First-principles data

| Crystal | Space group | Case | Functional | Remark | Result |
|---|---|---|---|---|---|
| gaseous ZrCl4(AsH3) | - | name: (arsine)tetrachlorozirconium | ωB97X-D3(BJ) | - | center-to-ligand d$_{min}$(Zr–Cl) 2.333 Å; maximum centre-to-ligand Zr–Cl distance 2.345 Å; Zr–As distance 2.878 Å; smallest As–Zr–Cl bond angle 79 °; largest ∠As–Zr–Cl 180 °; min ∠Cl-Zr-Cl 100 ° |
| perovskite-phase BaSnO$_3$ | - | (110) film at +2% biaxial strain, space group Ibam, pseudocubic axes a ≤ b | DFT-LDA | the same calculation in r2SCAN+rVV10 missed its lab check; the gap is narrow, which makes responses unsure; r2SCAN+rVV10 missed a lab check of how strain shifts anatase's soft mode | fraction of the a-axis ionic permittivity due to the soft mode 0.26; Δε$_{soft}$/ε$_{ion}$ along b 0.26; proportion of the ionic dielectric response along c arising from the soft phonon 0.36 |
| gaseous CoCp(CO)2 | - | name: dicarbonyl(cyclopentadienyl)cobalt | PBE0-D3(BJ)//ωB97X-D3(BJ) | the double hybrid and the other functionals disagree | first vertical ionization energy 7.41 eV; adiabatic ionization energy (AIE) 7.01 eV |
| third transition state of OH⁻ attack on the silicon nitride model cluster Si(NHSiH$_3$)(NH$_2$)$_2$-NHSiH$_3$ in aqueous solution (Si–N cleavage pathway) | - | 3 further explicit waters, etchant at 1 mol/L, associative path; at this point: Si-N breaks | ωB97M-V/SMD//B3LYP-D4 | - | Wiberg bond order (WBO) of the silicon–nitrogen bond to the leaving group 0.20; IAO-derived charge of the silicon center 1.75 e; leaving N atom charge (IAO) -0.99 e |
| the reaction MoOI2* → MoOI* + I* on Mo(111) | - | - | rev-vdW-DF2 | this method missed its lab check; a bond is so stretched that an adsorbate may be little more than its pieces | forward activation barrier from the adsorbed reactant 0.12 eV |
| Au | Fm-3m | freestanding (110) thin film (t = 1.17 nm), 8 ML thick | PBEsol on rescaled r²SCAN geometries | - | N(E$_F$) 0.302 states/(eV atom) |
| monoclinic HfO$_2$ | - | Na on the Hf site (NaHf), μ$_{tot}$(q = +1) = 2 μB, μ$_{tot}$(q = 0) = 1 μB | HISS | the same atoms are lower as another defect; from an extrapolated curve; such values missed their lab check | Franck–Condon shift d$_{FC}$ in charge state +1, from the geometry of charge state 0 1.49 eV |
| a 4-layer stack of H-MoTe2 in AbA CaC AcA CaC stacking | - | sites lettered from the bottom, anions in capitals | optB86b-vdW | not checked against measurements | electrostatic potential offset of layer 2 relative to layer 1 (averaged over each layer's atoms, layers labelled from the bottom) 61.9 mV; electrostatic potential offset of layer 3 relative to layer 2 (averaged over each layer's atoms, layers labelled from the bottom) 1.9 mV; electrostatic potential offset of layer 4 relative to layer 3 (averaged over each layer's atoms, layers labelled from the bottom) -9.0 mV |